Simulation summary

At the r2SCAN+rVV10 level, a freestanding HfO₂ membrane with (110) faces and 3 cation layers, derived from the cubic Fm-3m polymorph (uncovered surfaces, symmetry kept fixed) (remark: not checked against measurements; keeps its phase only while its symmetry is held) shows a layer-resolved ECoN averaged over both slab faces, cation layer 1 from the surface of 5.9 and a layer-resolved ECoN averaged over both slab faces, cation layer 2 from the surface of 8.0.

At the LAK on r2SCAN geometries level, a Zn atom (bonded to 4 O; 3.09 Å from the defect) at interstitial H (charge -1; as a hydroxyl; nearest metals In at 2.5 Å, Zn at 2.7 Å, In at 2.7 Å, In at 2.8 Å and Zn at 3.1 Å) in amorphous InGaZnO_x (In/Ga/Zn molar ratio 3/1/1) (remark: such values missed their lab check; a learned potential made the glass; it may ionize in a larger cell; metals trap two of the electrons, and in HSE06 such forms are almost never as stable as charge +1) shows a ⁶⁷Zn C_Q of 24.1 MHz.

At the HSE06-D3(BJ)//r2SCAN+rVV10 level, the ligand transfer F* + BCl3 → Cl* + BFCl2, which hands Cl to a top Ga atom (originally bonded to 3 F and 2 O; already with 1 Cl in place of as many F) on fluorine-passivated β-Ga₂O₃(010) with 11.6 fluorine atoms per nm² (1.37 nm² slab cell) (remark: not checked against measurements; the ligand ends on another atom; the surface is metastable, as it has a lower form) shows a ΔE_rxn (separated reactants → separated products) of -0.99 eV.

At the scalar-relativistic r2SCAN level, an isolated pair of neutral Si and Sn atoms (lowest electronic state found) (remark: the basis may hold a barely bound electron too tightly) shows an energy gap between the two lowest electronic configurations found at 0.45 Å of 0.01 eV.

According to transition-state theory on optB88-vdW//r2SCAN+rVV10, the reaction C5H9O2* + H2 → tBuCOOH + H* at a full inhibitor layer of pivalic acid (bound by tBuCOOH + OH* → C5H9O2* + H2O; 3.6 per nm²) on OH-terminated amorphous Al₂O₃ (7.2 OH nm⁻²) (cell footprint 1.11 nm², gas pressure set to 10 Pa) (remark: r2SCAN+rVV10 missed its lab check on layers' densities and losses; a higher saddle may lie on the way; one patch of a glass that a learned potential made; the loss may only thin the layer; the slab has a lower form) has a base-10 logarithm of the per-site net rate in s⁻¹ at 150 °C, assuming no competing reactions of -21.1, a base-10 logarithm of the per-site net rate in s⁻¹ at 250 °C, assuming no competing reactions of -15.4, a base-10 logarithm of the per-site net rate in s⁻¹ at 350 °C, assuming no competing reactions of -11.7 and a base-10 logarithm of the per-site net rate in s⁻¹ at 450 °C, assuming no competing reactions of -9.0.

According to DFT (r2SCAN), an O atom (bonded to 2 In, 1 Ga and 1 Zn at 1.94 to 2.20 Å) in non-crystalline InGaZnO₄ (defect-free quenched configuration #5) (remark: such values missed their lab check; a learned potential made the glass) has a ¹⁷O QCC (C_Q) of -2.03 MHz and an asymmetry ηQ of the quadrupole coupling tensor of 0.52.

At the r2SCAN+rVV10//rev-vdW-DF2 level, the reaction cyclo[CH2CH2CH2CH2CH2CH]* → cyclo[CH2CH2CH2CH2CHCH]* + H* on Ru(10-15) (remark: the same calculation in rev-vdW-DF2 missed its lab check) shows a reaction barrier measured from the adsorbed reactant of 0.11 eV.

According to B2GP-PLYP-D3(BJ)//ωB97X-D3(BJ), the gas-phase dissociative ionization e⁻ + SnMe3(NSi2H6) → SnMe3⁺ + NSi2H6 + 2 e⁻ (remark: not checked against measurements) has an Eth (thermochemical, 0 K) of 10.18 eV.